Simulation summary

GeSn₂N₄ (space group P2₁/m), -1.5% uniaxial strain along [001]; r2SCAN; mean electron mass: 0.15 electron masses